Calculated properties

When the aqueous cleavage of the Si-Si bond of Si(SiH3)(PH2)(OH)-SiH3 (a cluster model of silicon with phosphorus) by OH⁻ (3 additional explicit water molecules, 1 M etchant, associative mechanism) is calculated with PBE0-D3(BJ)/SMD//B3LYP-D4 (remark: this method missed its lab check), the Gibbs energy of the product complex relative to the separated reactants (25 °C) is -85.2 kJ/mol.
We ran ωB97M-V/C-PCM//B3LYP-D4 on Si–O bond cleavage in Si(OH)₃-OAl(OH)₂(H₂O) (aluminum silicate cluster model) by HF with H₃O⁺ in aqueous solution (microsolvated by 3 additional H2O, c(preassociated etchant) = 1 mol/L, associative path) (remark: this method missed its lab check; includes the metal's uptake of water; the metal may hold too few waters; forms with a further bridge, which can be much lower, were left out) and found that its Gibbs energy of the product complex relative to the separated reactants (25 °C) is -36.5 kJ/mol.